DFT results

Task: estimate the r2SCAN meta-GGA result for Sn₃AgLa₂ (Cm).
Answer: mean distance d_avg of the 10 nearest atoms from the Sn site 3.314 Å

Task: estimate the DFT (PBEsol) result for SnCoSi (P2₁/m).
Answer: mean distance d_avg of the 10 nearest atoms from the Sn site 2.929 Å